DFT results

Q: What does DFT-r2SCAN give for orthorhombic InAlPSb [Pmc2_1, no. 26]?
A: The bulk modulus K is 62 GPa.

Q: What does r2SCAN+D3(BJ) give for triclinic C6H5FN2 [P-1, no. 2]?
A: The bulk modulus K is 12 GPa.

Task: estimate the SevenNet-l3i5 (machine-learned potential) result for Au5In [P2/m].
Answer: bulk modulus K 109 GPa

Q: What does PET-OMAD-S (machine-learned potential) give for tetragonal ZrGaAl2 [I4/mmm, no. 139]?
A: The bulk modulus K is 100 GPa.

Task: estimate the DFT (LDA) result for Ru3Ni [P4/mmm].
Answer: bulk modulus K 329 GPa

Q: What does PET-OMat-S (machine-learned potential) give for orthorhombic MnCoPt6Ni [Fmm2, no. 42]?
A: The bulk modulus K is 148 GPa.

Task: estimate the DFT-PBEsol result for monoclinic Zr2InTe4 [P2/m, no. 10].
Answer: bulk modulus K 29 GPa

Task: estimate the PET-OMAD-S (machine-learned potential) result for La2YScGa4 [P4/mmm].
Answer: bulk modulus K 64 GPa

Task: estimate the r2SCAN+rVV10 result for Hf2TaSnS8 [P3m1].
Answer: bulk modulus K 40 GPa

Task: estimate the DFT (LDA) result for cubic PdAl2 [Fm-3m, no. 225].
Answer: bulk modulus K 126 GPa

Task: estimate the DFT-r2SCAN result for tetragonal Cu2ZnTiS4 [I-4, no. 82].
Answer: bulk modulus K 84 GPa

Q: What does MACE-MPA-0 (machine-learned potential) give for rhombohedral TaTiNbW4Cr [R-3m, no. 166] (R-3m-ordered, unlike-pair fraction 100%)?
A: The bulk modulus K is 249 GPa.

Q: What does DFT-PBEsol give for Li2CaGeSe4 [I-42m] (on the lattice of Li2PbGeSe4)?
A: The bulk modulus K is 33 GPa.

Q: What does DFT-r2SCAN give for KLiZnTe2 [I-4m2]?
A: The bulk modulus K is 24 GPa.

Q: What does DFT-r2SCAN give for monoclinic Au2AgCu2Zn2 [C2/m, no. 12]?
A: The bulk modulus K is 129 GPa.

Task: estimate the DFT-r2SCAN result for monoclinic Tl3Bi3Te5Se [Cm, no. 8].
Answer: bulk modulus K 30 GPa

Q: What does MACE-MPA-0 (machine-learned potential) give for rhombohedral NaLiPb2Cl6 [R3, no. 146] (using the NaLiSn2Cl6 cell parameters)?
A: The bulk modulus K is 16 GPa.

Task: estimate the DFT-PBEsol result for Ca2LuCo7P3 [I-4m2].
Answer: bulk modulus K 144 GPa

Task: estimate the PET-OMat-S (machine-learned potential) result for tetragonal La2Ir3CuAl4 [P-4m2, no. 115].
Answer: bulk modulus K 113 GPa

Task: estimate the DFT-PBEsol result for tetragonal CsAgCdS2 [I-4m2, no. 119].
Answer: bulk modulus K 32 GPa

Q: What does DFT-PBEsol give for tetragonal Ni5Cu2Sn [I4/mmm, no. 139]?
A: The bulk modulus K is 195 GPa.

Q: What does DFT-r2SCAN give for tetragonal Zr2MoAu [P4/mmm, no. 123]?
A: The bulk modulus K is 147 GPa.

Task: estimate the MACE-MPA-0 (machine-learned potential) result for RhCo2Ni [Pmm2].
Answer: bulk modulus K 219 GPa

Q: What does rVV10 give for SrBi4O6Br2 [I4/mmm]?
A: The bulk modulus K is 47 GPa.